DFT results

| Formula | Symmetry | System | Theory | Remark | Surface energy [J/m²] |
|---|---|---|---|---|---|
| MgZn$_{2}$Se$_{3}$(010) | Imm2 | 18.3 Å film | TPSS | doubtful: it includes the strain energy of another functional's geometry | 0.3 |
| CoCu$_{2}$(001) | I4/mmm | 11.0 Å film | LDA | doubtful: it includes the strain energy of another functional's geometry | 2.0 |